Computed values

compound & space group & functional & result \\
\hline
uranyl oxide (UO$_3$) & P2/m & r²SCAN & bulk modulus B 48 GPa \\
CuF3 & R-3c & r²SCAN & crystal density 4.53 g/cm^3; E$_{coh}$ 3.30 eV/atom \\
TaOsGa$_2$ & Cmcm & r²SCAN & crystal density 13.60 g/cm^3; E$_{coh}$ 5.48 eV/atom; Fermi-level density of states 0.47 per eV per atom \\
tetragonal CsAgCl$_2$ & - & HSE06 & computed minimum direct band gap 4.11 eV \\
Na$_5$VO$_4$(SO$_4$) & P2$_1$ & r²SCAN & atomic volume 15 A^3/atom \\
CaPd2Sb & Fm-3m & PBE & atomic volume 20 A^3/atom \\
LiLa2OsO6 & P21/c & r²SCAN & crystal density 7.61 g/cm^3; ΔE vs. competing phases -46 meV/atom; E$_{coh}$ 6.18 eV/atom \\
Rb$_2$IrF$_6$ & P$\bar{3}$m1 & r²SCAN & crystal density 5.42 g/cm^3; E$_{coh}$ 3.98 eV/atom \\
SrGaO(BO$_3$) & R3 & HSE06 & E$_{form}$ -2.5 eV/atom \\
sulvanite Cu$_3$NbTe$_4$ & - & r²SCAN & crystal density 6.22 g/cm^3; E$_{coh}$ 3.76 eV/atom \\
K$_2$SrCr$_2$O$_8$ & R$\bar{3}$m & r²SCAN+rVV10 & shear elastic modulus 23 GPa; E-modulus 59 GPa \\
La$_5$C$_2$I$_9$ & P$\bar{1}$ & r²SCAN+rVV10 & E$_{form}$ -1.5 eV/atom \\